First-principles data

monoclinic RbAgInCl₆ (#5), neutral Ag self-interstitial (Agᵢ), 27-atom cell, from the pure elements | GGA-PBEsol | E_f -0.8 eV